TaNbCS in Imm2, no. 44, (010) surface, 6.3 Å thin film by PBEsol -> density of states within about 0.2 eV of the Fermi level 0.595 states/eV per atom
K2As2SnS6 in P-3, no. 147 by PBEsol (remark: doubtful: it includes the strain energy of another functional's geometry) -> formation energy -0.63 eV per atom
Na2TeO3 in P-3, no. 147 by SCAN -> formation energy -1.65 eV per atom [lab value: Na2TeO3 (P21/c): formation enthalpy = -1003 kJ/mol]
Sc2Se2Te in R3m, no. 160, P substitutional on Se (3-fold site), 25% P doping, -1% biaxial strain in the (0001) plane by PBE+D3(BJ) -> lattice constant a 3.841 Å, lattice constant c 27.71 Å, mean distance from the doped site to its 3 nearest neighbours 2.574 Å, change in volume per atom -2.875 %
GaVC2 in R3m, no. 160, (11-20) surface, 9.8 Å thin film by PBEsol -> mean distance to the nearest neighbour 1.883 Å, distance between the film's outermost nuclei 8.367 Å, shortest distance between two atoms 1.774 Å
MgCdSi2As4 in I-4, no. 82 by PBE+D3 -> hole mass (harmonic mean over directions) 0.198 m_e, energy of mixing from MgSiAs2 and CdSiAs2 in the I-42d structure -1.197 meV/atom
Ta3Si2Ge4 in C2 by WC -> density of states within about 0.4 eV of the Fermi level 0.312 states/eV per atom
ε-GaTe by r²SCAN+D3(BJ) -> lattice constant a 4.070 Å, lattice constant c 16.86 Å